Simulation summary

formula & symmetry & system & functional & remark & result \\
\hline
La2Ru3RhSi4 & P-4m2 & - & r²SCAN & - & high-energy cut-off of the phonon spectrum 49 meV \\
Cu2HgGeSeS3 & Cm & - & r²SCAN & - & centroid of the phonon DOS 177 cm^-1; equivalent Debye temperature for the first phonon frequency moment 340 K; largest phonon band gap 38 cm^-1; zero-point energy correction 33.0 meV atom⁻¹; specific heat capacity at constant volume c_V (T = 298 K) 0.321 J/(g K) \\
Zn(HSeO3)2·2H2O & P21/c & holes & r2SCAN + spin-orbit coupling & The holes are so heavy that they may hop rather than move in bands, which the calculation assumes & thermopower at 600 K for a doping level of 1e+18 cm⁻³ 834 uV/K; thermopower at 600 K for a doping level of 1e+19 cm⁻³ 635 uV/K; thermopower at 600 K for a doping level of 1e+20 cm⁻³ 437 uV/K; thermopower at 600 K for a doping level of 1e+21 cm⁻³ 236 uV/K \\
MoPO4 & Cmcm & for T = 600 K & r2SCAN+U & - & median free path ℓ of the phonons that carry heat 46 nm; median group velocity of heat-carrying phonons 3.7 km/s; thermal-conductivity-weighted median phonon lifetime 9.3 ps \\
LaMg2NbN4 & Pmn21 & holes & r2SCAN + spin-orbit coupling & - & thermopower at 600 K for a doping level of 1e+18 cm⁻³ 742 uV/K; thermopower at 600 K for a doping level of 1e+19 cm⁻³ 544 uV/K; thermopower at 600 K for a doping level of 1e+20 cm⁻³ 347 uV/K; thermopower at 600 K for a doping level of 1e+21 cm⁻³ 166 uV/K \\
MgMn2(BO3)2 & R-3 & for T = 300 K & r2SCAN+U & - & frequency at which the normalised accumulated lattice thermal conductivity for 100 nm crystallites reaches 50% 88 cm^-1; frequency at which the normalised accumulated lattice thermal conductivity for 100 nm crystallites reaches 90% 292 cm^-1 \\
NbP & I41md & electrons & r2SCAN + spin-orbit coupling & The undoped crystal's own electrons and holes change the coefficient by 10 μV/K or more up to 10²⁰ per cm³ at 300 K, up to 10²¹ at 600 K and up to 10²¹ at 900 K, and the second set's often at heavier doping and lower temperature too. Those values hang on the overlap, and on giving electrons and holes the same relaxation time. r2SCAN can close a real gap. HSE06 gives these bands no gap & thermopower at 600 K for a doping level of 1e+18 cm⁻³ -14 uV/K; thermopower at 600 K for a doping level of 1e+19 cm⁻³ -17 uV/K; thermopower at 600 K for a doping level of 1e+20 cm⁻³ -42 uV/K; thermopower at 600 K for a doping level of 1e+21 cm⁻³ -79 uV/K \\
Lu2Si2O7 & P43212 & for T = 600 K & r²SCAN & - & phonon frequency below which 50% of the heat is carried 64 cm^-1; phonon frequency below which 90% of the heat is carried 131 cm^-1 \\